DFT results

Calculations on a neutral Mg monovacancy (V<sub>Mg</sub>) in MgBa<sub>2</sub>SeO<sub>6</sub> in #225 (pure-element reservoirs, 40-atom supercell) with DFT (r2SCAN) yield an E<sub>form</sub> of 7.1 eV. Calculations on a neutral Pd vacancy in RhPdCuIn in F-43m (32-atom cell, from the pure elements) with hybrid DFT (HSE06) (remark: doubtful: it includes the strain energy of another functional's geometry) yield an E<sub>form</sub> of 1.6 eV. Calculations on a neutral C-on-Al antisite (site 1 of 2) in Hf4Nb2Al3C3 in C2/c (24-atom cell, from the pure elements) with OFR2 (remark: doubtful: it includes the strain energy of another functional's geometry) yield an E<sub>form</sub> of 3.1 eV. With DFT-PBEsol, we obtain for a neutral Ni antisite on the Al site (Ni<sub>Al</sub>) in AlNi<sub>2</sub>Mg in #225 (pure-element reservoirs, 32-atom supercell) an E<sub>form</sub> of 1.6 eV. With SevenNet-0 (machine-learned potential), we obtain for a neutral Ir antisite on the Al site (Ir<sub>Al</sub>) (next to 3 Al and 3 Ir) in Al<sub>3</sub>Ir<sub>2</sub>Ca<sub>2</sub> in #12 (pure-element reservoirs, 28-atom supercell) an E<sub>form</sub> of 0.9 eV. Calculations on a neutral Pt monovacancy (V<sub>Pt</sub>) (site 3 of 5) in Pt<sub>12</sub>CrTi<sub>3</sub> in #123 (pure-element reservoirs, 32-atom supercell) with PET-OMat-S (machine-learned potential) yield an E<sub>form</sub> of 2.0 eV. Calculations on a neutral As monovacancy (V<sub>As</sub>) in NiNbBaAs<sub>2</sub> in #119 (pure-element reservoirs, 25-atom supercell) with hybrid DFT (HSE06) (remark: doubtful: it includes the strain energy of another functional's geometry) yield an E<sub>form</sub> of 3.5 eV. With r²SCAN+SOC, we obtain for a neutral Hf vacancy in HfZrPd2Cu2Al2 in P-4m2 (32-atom cell, from the pure elements) (remark: doubtful: it includes the strain energy of another functional's geometry) an E<sub>form</sub> of 1.7 eV. With hybrid DFT (HSE06), we obtain for a neutral Ge vacancy (site 4 of 8) in Sn3Ge4 in Cm (42-atom cell, Sn-rich) (remark: doubtful: it includes the strain energy of another functional's geometry) an E<sub>form</sub> of 2.3 eV. Calculations on a neutral Cd-on-La antisite in LaPdCd in P31m (27-atom cell, from the pure elements) with optPBE-vdW (remark: doubtful: it includes the strain energy of another functional's geometry) yield an E<sub>form</sub> of 1.4 eV. Calculations on a neutral O interstitial (O<sub>i</sub>) in V<sub>2</sub>WNbS<sub>8</sub> in #156 (pure-element reservoirs, 36-atom supercell) with rVV10 yield an E<sub>form</sub> of -0.3 eV. With r²SCAN+rVV10, we obtain for a neutral Co antisite on the Pt site (Co<sub>Pt</sub>) (site 4 of 4) in Ni<sub>3</sub>Pt<sub>4</sub>CoSi<sub>8</sub> in #6 (pure-element reservoirs, 32-atom supercell) (remark: doubtful: it includes the strain energy of another functional's geometry) an E<sub>form</sub> of 0.5 eV.